| Compound | Symmetry | Theory | Result |
|---|---|---|---|
| Na2MgSiO4 | Pna21 | at 0 K, r2SCAN | maximum clamped Pockels coefficient r^S 0.07 pm/V; maximum ratio of clamped n³r to the dielectric constant in the field direction 0.05 pm/V; clamped Pockels figure of merit n³r maximised over direction 0.3 pm/V |
| hexagonal Tl3NbO4 | P63 | at 0 K, r2SCAN | maximum clamped Pockels coefficient r^S 8.83 pm/V; clamped Pockels figure of merit n³r maximised over direction 73.8 pm/V; maximum ratio of clamped n³r to the dielectric constant in the field direction 5.78 pm/V |
| monoclinic LiCaBiSe3 | Cm | at 0 K, r2SCAN+rVV10 | maximum clamped Pockels coefficient r^S 296.42 pm/V; maximum clamped electro-optic figure of merit n³r 18244.8 pm/V; maximum clamped electro-optic figure of merit n³r/ε (ε along the field) 117.27 pm/V |
| HgAl2Te4 | I-42m | at 0 K, r2SCAN+rVV10 | maximum clamped Pockels coefficient r^S 9.57 pm/V; maximum clamped electro-optic figure of merit n³r 239.2 pm/V; maximum clamped electro-optic figure of merit n³r/ε (ε along the field) 17.86 pm/V |
| rhombohedral Ba2Ga2H9F | R3 | at 0 K, r2SCAN | maximum clamped Pockels coefficient r^S 13.77 pm/V; clamped Pockels figure of merit n³r maximised over direction 95.2 pm/V; maximum ratio of clamped n³r to the dielectric constant in the field direction 4.39 pm/V |
| monoclinic SnWO4 | Cc | at 0 K, r2SCAN | maximum clamped Pockels coefficient r^S 29.32 pm/V; clamped Pockels figure of merit n³r maximised over direction 536.4 pm/V; maximum ratio of clamped n³r to the dielectric constant in the field direction 16.77 pm/V |
| monoclinic SnGeS3 | Cc | at 0 K, r2SCAN+rVV10 | maximum clamped Pockels coefficient r^S 6.99 pm/V; clamped Pockels figure of merit n³r maximised over direction 117.3 pm/V; maximum ratio of clamped n³r to the dielectric constant in the field direction 9.95 pm/V |
| orthorhombic SrSnGeSe4 | Ama2 | at 0 K, r2SCAN+rVV10 | maximum clamped Pockels coefficient r^S 26.03 pm/V; clamped Pockels figure of merit n³r maximised over direction 551.3 pm/V; maximum ratio of clamped n³r to the dielectric constant in the field direction 25.94 pm/V |
| monoclinic BaPbBr3Cl | P21/m | at 0 K, the Pockels tensor | maximum clamped Pockels coefficient r^S 0.00 pm/V; maximum ratio of clamped n³r to the dielectric constant in the field direction 0.00 pm/V; clamped Pockels figure of merit n³r maximised over direction 0.0 pm/V |
| orthorhombic Si2(CN2)N2 | Aea2 | at 0 K, r2SCAN | maximum clamped Pockels coefficient r^S 0.50 pm/V; clamped Pockels figure of merit n³r maximised over direction 2.8 pm/V; maximum ratio of clamped n³r to the dielectric constant in the field direction 0.48 pm/V |
| RbKTa2O6 | Cm | at 0 K, r2SCAN | maximum clamped Pockels coefficient r^S 76.13 pm/V; clamped Pockels figure of merit n³r maximised over direction 810.9 pm/V; maximum ratio of clamped n³r to the dielectric constant in the field direction 8.68 pm/V |
| monoclinic NaCaBiSe3 | Cm | at 0 K, r2SCAN+rVV10 | maximum clamped Pockels coefficient r^S 71.27 pm/V; maximum clamped electro-optic figure of merit n³r 2479.4 pm/V; maximum clamped electro-optic figure of merit n³r/ε (ε along the field) 86.60 pm/V |
| NaBrO3 | P213 | at 0 K, r2SCAN | maximum clamped Pockels coefficient r^S 1.36 pm/V; maximum ratio of clamped n³r to the dielectric constant in the field direction 1.02 pm/V; clamped Pockels figure of merit n³r maximised over direction 5.9 pm/V |
| triclinic CaWN3 | P1 | at 0 K, r2SCAN | maximum clamped Pockels coefficient r^S 33.04 pm/V; maximum clamped electro-optic figure of merit n³r 909.2 pm/V; maximum clamped electro-optic figure of merit n³r/ε (ε along the field) 38.27 pm/V |